ordered Ta0.25Nb0.75Pt2 (Immm) / HSE06 (remark: doubtful: it includes the strain energy of another functional's geometry) / enthalpy of mixing ΔH_mix from the I4/mmm end members TaPt2 and NbPt2 -0.177 meV per atom